Simulation summary

| Formula | Symmetry | Case | Functional | Remark | Result |
|---|---|---|---|---|---|
| BaLa₃(1 1 0) | P4/mmm, no. 123 | 7.9 Å slab | HISS | - | average DOS within approximately ±0.2 eV of the Fermi level 1.422 states/eV per atom |
| BaCa₂Mg | - | slab cut parallel to the (110) plane, slab thickness of about 12 Å, indexed in the ordered cell, Ca atoms nearest the surface replaced with La | MS0 | doubtful | average DOS within approximately ±0.2 eV of the Fermi level 1.172 states/eV per atom |
| TiPd₂Sn | - | slab cut parallel to the (110) plane, with a thickness of about 9 Å | HSE06 | - | average DOS within approximately ±0.2 eV of the Fermi level 0.562 states/eV per atom |
| Ba4MgIn | P4/mmm | (110) surface, 9.0 Å film | EV93 | doubtful | average DOS within approximately ±0.2 eV of the Fermi level 1.181 states/eV per atom |
| Au₈Ge(1 1 0) | I4/mmm, no. 139 | 18.5 Å slab | PBEsol | - | average DOS within approximately ±0.2 eV of the Fermi level 0.376 states/eV per atom |
| VSn2S5Se | Cm | sheet, 2 layers | rVV10 | - | average DOS within approximately ±0.2 eV of the Fermi level 0.301 states/eV per atom; spin polarisation of the electronic states near the Fermi level 70.55 %; highest spin magnetic moment among all atomic sites 0.997 μ_B |
| Zr₄NbGa₃(1 0 1) | I4/mcm, no. 140 | 7.0 Å slab | HSE06 | - | average DOS within approximately ±0.2 eV of the Fermi level 0.711 states/eV per atom |
| CaY3 | P63/mmc | - | HSE06 | - | average DOS within approximately ±0.2 eV of the Fermi level 1.849 states/eV per atom |
| La₆NSe₃S₂(0 1 0) | C2/m, no. 12 | 18.4 Å slab | HSE06 | - | average DOS within approximately ±0.2 eV of the Fermi level 0.376 states/eV per atom |
| Ta₂WMn | - | slab cut parallel to the (100) plane, ~9 Å thick ({110} of the parent cubic lattice), outermost Mn replaced by Fe | HSE12s+SOC | - | average DOS within approximately ±0.2 eV of the Fermi level 0.567 states/eV per atom |
| HfZr2STe5 | Cm | sheet, 2 layers | HSE06+D3(BJ) | - | average DOS within approximately ±0.2 eV of the Fermi level 0.126 states/eV per atom |
| VPd | - | slab cut parallel to the (001) plane, thickness of about 12 Å, with substitution of the outermost Pd by Ni | vdW-DF-cx | - | average DOS within approximately ±0.2 eV of the Fermi level 1.275 states/eV per atom |
| Mg₃La₃PdAu₂(10-10) | P-62m, no. 189 | 20.1 Å slab | HISS | - | average DOS within approximately ±0.2 eV of the Fermi level 0.710 states/eV per atom |
| Fe₃Pt₂ | - | slab cut parallel to the (001) plane, ~9 Å thick ({100} of the parent cubic lattice), outermost Fe replaced by Co | LDA | - | average DOS within approximately ±0.2 eV of the Fermi level 1.462 states/eV per atom; spin polarisation of the electronic states near the Fermi level -73.40 %; highest spin magnetic moment among all atomic sites 2.785 μ_B |
| ScPd2In7 | I4/mmm | - | LDA | - | average DOS within approximately ±0.2 eV of the Fermi level 0.321 states/eV per atom |
| ZrInSeS | R3m | (11-20) surface, 7.2 Å film | LDA | - | average DOS within approximately ±0.2 eV of the Fermi level 0.411 states/eV per atom |
| BaLa2Pt | R-3m | - | PBEsol | - | average DOS within approximately ±0.2 eV of the Fermi level 1.266 states/eV per atom; ⟨v_F⟩ 2.068 10⁵ m/s; Voigt–Reuss–Hill shear modulus 7.63 GPa; modulus of elasticity (Hill average) 20.30 GPa; C11 36.69 GPa; C12 16.13 GPa |
| NbRu₂Fe | P4/mmm, no. 123 | - | optB86b-vdW+SOC | - | average DOS within approximately ±0.2 eV of the Fermi level 0.833 states/eV per atom; highest spin magnetic moment among all atomic sites 2.990 μ_B; largest absolute orbital contribution to an atom's magnetic moment 0.071 μ_B |
| Sc₂NiIn₂Sn₄(1 0 0) | Cmmm, no. 65 | 8.5 Å slab | r2SCAN+rVV10 | - | average DOS within approximately ±0.2 eV of the Fermi level 0.612 states/eV per atom |
| TiAlN₂(11-20) | R-3m, no. 166 | 7.2 Å slab | r2SCAN | - | average DOS within approximately ±0.2 eV of the Fermi level 0.379 states/eV per atom |
| In₂AlF₆ | C2/m, no. 12 | - | SG4 | - | average DOS within approximately ±0.2 eV of the Fermi level 0.057 states/eV per atom |
| MgLaCu₂Al(1 0 0) | I-4m2, no. 119 | 6.2 Å slab | PBEsol | doubtful | average DOS within approximately ±0.2 eV of the Fermi level 0.893 states/eV per atom |
| Ni₇Ge₂Si | I4/mmm, no. 139 | - | HISS | - | average DOS within approximately ±0.2 eV of the Fermi level 0.276 states/eV per atom |
| Ba₂MgAu(11-20) | R3m, no. 160 | 14.2 Å slab | PBEsol | - | average DOS within approximately ±0.2 eV of the Fermi level 0.905 states/eV per atom |